[AM05] YAgSTe (space group Pmm2): heat of formation = -1.06 eV/atom
[MACE-MPA-0 (machine-learned potential)] NaBiZr2O6 (space group P4mm): heat of formation = -2.66 eV/atom